Relaxed structures from a DFT study of interstitial H near the interface of SiO2 on GaN(1-100)

They can include metastable forms and reference structures, such as a clean host or a free molecule. Learned potentials proposed many of the starting structures, and made any amorphous part.

A periodic cell (Ga160H9N160O140Si70, charge -1), relaxed in HSE06:
539
Lattice="12.7344 10.3688 0 -12.7344 10.3688 0 -0.7418 0.9081 25.2844" pbc="T T T"
N -1.846 4.701 0.423
N -1.845 15.061 0.423
Ga -1.827 2.721 0.607
Ga 1.421 2.714 0.625
N 4.571 4.839 0.636
Ga 1.391 8.033 0.608
N 1.464 10.026 0.605
Ga -1.828 13.09 0.602
N 4.573 15.188 0.631
N -5.023 4.603 0.701
N 1.392 4.712 0.675
Ga -1.803 7.924 0.664
Ga -5.006 8.02 0.687
Ga 7.739 8.011 0.709
N -1.874 9.879 0.66
N 10.829 9.886 0.674
N -8.152 10.024 0.699
Ga 1.405 13.159 0.696
N -5.024 14.972 0.708
N 1.391 15.105 0.682
Ga -1.799 18.303 0.672
Ga 1.366 18.486 0.656
Ga 4.548 8.043 0.812
Ga -8.215 8.065 0.758
N 4.622 9.999 0.837
Ga -8.146 13.245 0.815
Ga 4.593 13.237 0.81
N -11.357 9.959 0.884
N -5.038 9.99 0.895
N 7.694 9.98 0.916
Ga 7.731 13.057 0.945
Ga -5.001 13.057 0.952
Ga -0.215 0.217 1.545
Ga -3.4 5.358 1.545
Ga -0.243 5.399 1.469
Ga -0.211 10.601 1.504
Ga -0.257 15.787 1.485
N -0.22 2.189 1.558
Ga -6.572 5.43 1.644
Ga 2.953 5.456 1.591
N -3.4 7.308 1.625
N -0.184 7.362 1.59
Ga -9.81 10.627 1.621
N -0.22 12.548 1.584
Ga -3.397 15.727 1.551
Ga 2.966 15.851 1.593
N -3.402 17.673 1.64
N -0.215 17.71 1.616
Ga 6.166 5.419 1.655
N -6.591 7.375 1.664
N 2.915 7.407 1.674
N 6.155 7.362 1.694
Ga -3.392 10.576 1.723
Ga 2.986 10.641 1.695
Ga 9.344 10.574 1.738
N -3.323 12.519 1.737
N 9.398 12.522 1.735
N -9.746 12.592 1.669
N 2.982 12.589 1.691
N 2.934 17.769 1.671
Ga -6.634 10.623 1.78
Ga 6.147 10.627 1.843
N -6.618 12.563 1.835
N 6.112 12.565 1.838
Ga -0.22 2.81 3.399
N -3.392 4.774 3.42
N -0.233 4.78 3.355
N 2.969 4.798 3.437
Ga -0.204 7.994 3.423
N -0.207 9.961 3.38
Ga -0.224 13.184 3.422
N -3.387 15.136 3.425
N -0.232 15.139 3.365
N 2.968 15.168 3.437
Ga -0.213 18.384 3.43
Ga -3.367 2.82 3.524
Ga 2.962 2.832 3.483
Ga -9.793 8.04 3.48
Ga -6.59 7.998 3.503
Ga -3.39 7.964 3.461
Ga 2.938 8.011 3.5
Ga 6.154 7.991 3.529
Ga 9.347 7.966 3.475
N -3.385 9.922 3.524
N 9.335 9.925 3.544
N -9.74 9.987 3.506
N 2.963 9.971 3.503
Ga -3.36 13.184 3.526
Ga 2.964 13.218 3.506
N -6.582 15.162 3.496
N 6.148 15.169 3.489
N -0.259 20.337 3.459
N -6.596 9.948 3.571
N 6.141 9.941 3.618
Ga -6.585 13.209 3.604
Ga 6.145 13.22 3.607
Ga -1.791 5.411 4.343
Ga 1.351 5.415 4.336
Ga -11.378 10.598 4.348
Ga -1.79 15.784 4.35
Ga 1.351 15.8 4.335
N -1.779 2.185 4.413
N 1.356 2.196 4.373
Ga -4.973 5.421 4.384
Ga 4.543 5.429 4.397
N -8.196 7.384 4.422
N -4.982 7.365 4.412
N -1.782 7.363 4.386
N 1.353 7.37 4.415
N 4.535 7.378 4.428
N 7.756 7.359 4.429
Ga -8.196 10.612 4.447
Ga -4.978 10.589 4.429
Ga -1.775 10.583 4.378
Ga 1.351 10.609 4.372
Ga 10.94 10.591 4.415
N -4.959 12.549 4.449
N -1.772 12.539 4.418
N 1.357 12.563 4.385
Ga -4.968 15.784 4.391
Ga 4.541 15.813 4.394
N -1.788 17.728 4.405
N 1.357 17.748 4.409
Ga 4.534 10.61 4.459
Ga 7.76 10.593 4.46
N -8.196 12.571 4.457
N 4.535 12.565 4.46
N 7.767 12.554 4.452
Ga -1.795 2.828 6.233
Ga 1.361 2.824 6.205
N -4.977 4.785 6.23
N -1.801 4.785 6.202
N 1.362 4.785 6.193
N 4.557 4.792 6.241
Ga -4.983 8.007 6.246
Ga -1.782 8.002 6.227
Ga 1.368 8.01 6.247
N -11.365 9.972 6.216
N -1.785 9.956 6.223
N 1.365 9.967 6.216
Ga -1.794 13.193 6.237
Ga 1.361 13.202 6.216
N -4.974 15.149 6.236
N -1.799 15.148 6.207
N 1.362 15.157 6.194
N 4.556 15.161 6.238
Ga -1.784 18.375 6.237
Ga 1.37 18.387 6.239
Ga -8.19 8.018 6.255
Ga 4.542 8.01 6.265
Ga 7.755 8.005 6.261
N -8.181 9.967 6.275
N -4.98 9.959 6.262
N 4.54 9.962 6.278
N 7.751 9.958 6.286
N 10.933 9.959 6.257
Ga -8.184 13.206 6.266
Ga -4.969 13.194 6.267
Ga 4.549 13.209 6.271
Ga 7.762 13.199 6.27
Ga -3.382 5.419 7.147
Ga -0.218 5.42 7.142
Ga 2.948 5.426 7.133
Ga -3.377 10.599 7.145
N -9.785 12.562 7.144
N 2.948 12.561 7.148
Ga -6.572 15.791 7.148
Ga -0.217 15.794 7.143
Ga 2.949 15.801 7.132
Ga 6.161 15.795 7.146
N -0.217 2.189 7.153
N -6.589 7.376 7.165
N -3.375 7.371 7.151
N -0.203 7.374 7.201
N 2.948 7.38 7.203
N 6.144 7.374 7.17
Ga -9.786 10.604 7.151
Ga -6.584 10.604 7.155
Ga -0.209 10.6 7.153
Ga 2.943 10.605 7.16
Ga 6.144 10.604 7.163
Ga 9.352 10.604 7.169
N -6.573 12.563 7.164
N -3.379 12.556 7.183
N -0.215 12.556 7.157
N 6.158 12.562 7.166
N 9.352 12.561 7.184
Ga -3.379 15.786 7.152
N -3.375 17.737 7.164
N -0.199 17.745 7.203
N 2.952 17.752 7.199
Ga -0.206 20.969 7.152
Ga -0.224 2.832 8.974
N -3.383 4.784 8.995
N -0.222 4.791 8.99
N 2.953 4.792 8.97
Ga -6.593 8.014 8.998
Ga -3.367 8.013 8.978
Ga -0.183 8.013 9.05
Ga 6.141 8.013 9.004
N -9.778 9.969 8.988
N -6.588 9.964 8.981
N -3.383 9.969 8.983
N -0.206 9.962 8.988
N 2.953 9.967 8.992
N 6.141 9.963 8.988
N 9.347 9.97 9.001
Ga -9.776 13.201 8.961
Ga -6.57 13.207 8.987
Ga -3.392 13.2 9.017
Ga -0.224 13.203 8.978
Ga 2.958 13.204 8.965
Ga 6.163 13.208 8.99
Ga 9.341 13.202 9.018
N -6.565 15.16 8.993
N -3.382 15.15 8.999
N -0.221 15.16 8.991
N 2.953 15.162 8.969
N 6.168 15.161 8.99
Ga -3.366 18.382 8.988
Ga 2.955 18.393 9.049
N -0.205 20.333 8.992
Ga 2.954 8.021 9.053
Ga -0.18 18.384 9.05
N -1.801 2.2 9.937
N 1.368 2.177 9.858
Ga -4.968 5.405 9.93
Ga -1.806 5.411 9.944
Ga 4.556 5.437 9.871
Ga 1.369 5.452 9.903
N -4.971 7.358 9.856
N -1.784 7.366 9.946
N 7.762 7.357 9.862
Ga -11.355 10.579 9.929
Ga -8.184 10.592 9.899
Ga -4.997 10.622 9.867
Ga -1.791 10.607 9.9
Ga 1.376 10.579 9.931
Ga 4.547 10.592 9.906
Ga 7.733 10.623 9.875
Ga 10.946 10.607 9.905
N 1.368 12.545 9.861
N -8.169 12.553 9.863
N -4.994 12.579 9.95
N -1.801 12.567 9.939
N 4.563 12.553 9.866
Ga -4.966 15.773 9.933
Ga -1.805 15.78 9.947
Ga 1.37 15.823 9.903
Ga 4.556 15.808 9.87
N -8.185 7.389 9.976
N 4.547 7.388 9.979
N 7.738 12.58 9.951
N -1.781 17.735 9.951
N 1.398 7.397 10.077
N 1.401 17.767 10.077
Ga 1.377 2.87 11.632
Ga -4.961 8.034 11.638
Ga 7.773 8.035 11.642
Ga 1.376 13.24 11.635
N 1.362 4.834 11.714
N 4.562 4.802 11.676
N -8.201 9.958 11.721
N -5.012 9.978 11.667
N -1.787 9.953 11.717
N 4.53 9.958 11.727
N 7.719 9.979 11.674
N 10.949 9.954 11.723
Ga -8.181 13.213 11.66
Ga 4.552 13.214 11.662
N 1.362 15.203 11.715
N 4.561 15.171 11.675
Ga -1.793 2.848 11.771
N -4.947 4.776 11.795
N -1.829 4.796 11.8
Ga -8.158 8.024 11.837
Ga -1.778 8.004 11.765
Ga 4.576 8.023 11.841
N -11.348 9.933 11.755
N 1.384 9.931 11.756
Ga -5.02 13.202 11.808
Ga -1.793 13.217 11.773
Ga 7.714 13.202 11.809
N -4.946 15.144 11.797
N -1.828 15.165 11.803
Ga -1.775 18.375 11.77
Ga 1.41 8.011 12.007
Ga 1.411 18.382 12.007
N -9.784 12.596 12.513
N 2.949 12.595 12.516
N -0.163 2.148 12.607
N -6.483 7.333 12.603
N 6.251 7.332 12.606
N -3.414 7.422 12.643
Ga -3.409 10.581 12.583
Ga 9.325 10.582 12.586
N -3.396 12.514 12.636
N -0.164 12.516 12.611
N 9.338 12.516 12.635
Ga -6.588 15.744 12.647
Ga 6.146 15.745 12.645
N -3.412 17.793 12.646
Ga -0.214 5.368 12.743
Ga 2.985 5.41 12.651
Ga -6.6 10.544 12.656
Ga -0.204 10.546 12.685
Ga 6.133 10.545 12.662
Ga -9.772 10.614 12.709
Ga 2.959 10.613 12.713
N -6.642 12.507 12.72
N 6.091 12.509 12.72
Ga -0.212 15.74 12.745
Ga 2.985 15.78 12.651
Ga -0.201 20.915 12.686
Ga -3.392 5.441 12.808
Ga -3.391 15.812 12.81
N -0.243 7.324 12.901
N -0.24 17.694 12.907
N 3.105 7.369 13.101
N 3.104 17.739 13.099
H -3.367 12.783 13.619
H 9.368 12.786 13.617
O 2.885 4.444 14.15
O 2.886 14.813 14.149
Si 0.039 2.762 14.236
O -0.183 4.341 14.244
Si -6.359 7.966 14.246
Si 6.377 7.965 14.248
Si -3.516 8.181 14.246
O -6.635 9.536 14.178
O 6.097 9.534 14.182
O -3.571 9.773 14.179
O 9.163 9.775 14.183
H -9.844 10.28 14.192
H 2.881 10.279 14.196
Si 0.04 13.133 14.24
Si -9.84 13.228 14.154
Si 2.895 13.229 14.156
O -0.18 14.712 14.245
O -6.749 14.772 14.174
O 5.986 14.775 14.174
Si -3.515 18.552 14.249
O -0.232 9.615 14.259
Si -6.98 13.204 14.323
Si 5.756 13.207 14.324
O -0.226 19.987 14.261
Si -0.586 8.078 14.504
Si -0.583 18.451 14.511
O -3.271 5.048 14.589
O -3.269 15.432 14.594
O 1.508 2.299 14.773
O -8.463 12.719 14.81
O 1.509 12.669 14.777
O 4.273 12.721 14.813
O -7.521 7.08 14.936
O 5.216 7.075 14.937
Si 3.642 7.485 14.878
O -4.904 7.604 14.881
O 7.832 7.605 14.884
O -2.129 7.757 14.93
Si 3.638 17.856 14.877
O -2.127 18.13 14.933
O -1.082 1.934 15.048
O -1.084 12.312 15.055
O -6.071 12.529 15.441
O 6.668 12.531 15.436
O 0.163 7.391 15.749
O -9.039 8.916 15.683
O 3.707 8.915 15.682
O 2.854 6.454 15.833
O 2.85 16.822 15.829
O 0.163 17.773 15.762
Si -3.37 4.724 16.16
Si -3.38 15.106 16.163
O -4.828 4.144 16.507
O -4.84 14.522 16.494
Si -1.365 2.305 16.59
O -2.341 3.557 16.59
Si -1.37 12.691 16.595
O -2.352 13.938 16.595
Si -5.473 13.096 16.824
Si 7.267 13.086 16.824
O -4.493 11.882 17.16
O 8.237 11.864 17.157
O 0.037 2.713 17.26
O -3.121 5.884 17.254
Si -8.832 9.157 17.291
Si 3.916 9.159 17.288
O 0.027 13.112 17.267
O -3.146 16.26 17.268
Si 0.107 7.591 17.368
O -1.964 11.429 17.4
O 10.767 11.415 17.394
Si 0.103 17.956 17.383
Si 2.792 6.415 17.463
Si 2.789 16.78 17.459
O 0.426 9.162 17.575
O 2.819 10.295 17.648
O 0.409 19.525 17.614
O -9.935 10.284 17.657
O 1.252 6.586 17.919
O 1.251 16.949 17.921
O -9.1 7.698 17.956
O 3.636 7.705 17.956
O -7.444 9.619 18.006
O 5.304 9.613 18.014
O 3.428 5.097 18.136
O -6.443 13.364 18.067
O 6.29 13.35 18.064
O 3.423 15.457 18.124
O -1.244 7.299 18.177
Si -3.369 11.477 18.201
Si 9.365 11.471 18.2
O -1.246 17.644 18.187
Si -11.279 9.984 18.509
Si 1.462 9.992 18.477
Si -2.61 6.562 18.622
Si -2.617 16.922 18.639
Si 0.444 2.508 18.807
O -3.694 10.055 18.807
O 9.045 10.055 18.822
Si 0.442 12.879 18.808
O 0.824 11.338 19.044
O 1.657 3.474 19.093
O -3.782 7.546 19.126
O -11.905 11.341 19.07
O 1.663 13.828 19.108
O -3.772 17.916 19.161
Si 3.11 4.041 19.332
O -3.299 12.63 19.333
O 9.431 12.64 19.316
Si 3.111 14.413 19.332
O -8.576 13.197 19.392
O 4.168 13.209 19.41
Si -6.992 12.949 19.518
Si 5.75 12.949 19.522
Si -7.094 9.865 19.599
Si 5.651 9.86 19.608
O 1.864 9.022 19.677
O 1.868 19.385 19.706
O -0.77 2.952 19.751
Si -4.166 8.928 19.842
O -6.675 11.407 19.809
O 6.052 11.406 19.822
O -0.762 13.307 19.771
O -2.294 5.639 19.937
Si 8.587 8.936 19.871
O -2.303 15.982 19.942
O -5.779 9.007 20.046
O 6.969 9.015 20.069
Si -2.128 2.422 20.423
Si -2.121 12.775 20.437
O -8.402 9.597 20.527
O 4.333 9.585 20.527
O -6.338 13.796 20.738
O 6.421 13.794 20.734
O 3.127 4.715 20.787
Si 2.938 8.796 20.841
O 3.108 15.103 20.778
O 3.344 7.259 20.916
Si -9.793 8.815 20.879
O -1.836 11.292 20.969
O 10.889 11.317 20.969
O 3.36 17.648 20.967
O -4.561 5.349 21.153
O 5.487 5.825 21.221
O -3.293 9.113 21.209
O 9.469 9.129 21.23
O -4.564 15.695 21.169
O 5.485 16.178 21.221
Si -2.961 5.109 21.326
Si -2.963 15.459 21.337
O -2.627 3.531 21.474
Si 3.891 5.904 21.527
O -2.624 13.88 21.491
Si -6.04 15.159 21.55
Si 6.707 15.161 21.544
Si 3.89 16.27 21.534
O -0.656 9 21.767
Si -2.003 9.919 21.798
O -0.615 19.443 21.812
Si -1.978 20.32 21.82
H 1.534 2.598 21.863
O 2.076 9.166 22.142
O -10.633 9.206 22.18
O -2.384 5.78 22.712
O -2.384 16.139 22.719
Si 0.597 9.302 22.789
Si 0.633 19.802 22.846
O 3.489 5.802 23.1
O 0.333 10.887 23.111
O -12.31 11.034 23.052
O 3.499 16.123 23.107
Si -11.309 12.296 23.163
O -6.045 15.041 23.169
O 6.723 15.042 23.163
O -2.173 10.415 23.318
O 10.572 10.459 23.334
O -9.891 11.501 23.441
O -4.479 11.026 23.831
O 8.226 11.032 23.844
O -7.229 11.12 23.848
O 5.436 11.061 23.901
O 2.638 11.253 23.859
O -4.462 6.6 23.954
O -4.467 16.952 23.951
Si -2.857 6.463 24.116
O -7.105 6.797 24.129
O 5.63 6.807 24.14
O 0.559 8.443 24.148
Si -2.861 16.831 24.118
O 0.977 3.038 24.232
O 0.549 18.924 24.183
Si -5.83 5.844 24.257
Si -2.955 11.392 24.3
Si 9.758 11.404 24.319
Si 1.106 11.656 24.272
Si -5.838 16.208 24.263
O -2.665 2.605 24.378
Si 4.04 6.615 24.375
O -2.296 7.921 24.381
Si -8.648 11.737 24.396
O -2.596 12.95 24.379
O 0.802 13.216 24.378
Si 4.039 16.962 24.367
O -2.316 18.292 24.386
O -9.263 8.066 24.497
O 3.484 8.096 24.524
H -5.692 8.722 24.459
H 7.034 8.721 24.479
Si -5.821 11.553 24.54
Si 4.04 11.658 24.515
Si 6.872 11.526 24.556
O 4.082 13.25 24.557
O -8.531 13.322 24.559
O -5.663 13.12 24.667
O 6.949 13.099 24.668
H 0.685 5.954 24.994
H 0.676 16.356 25.004
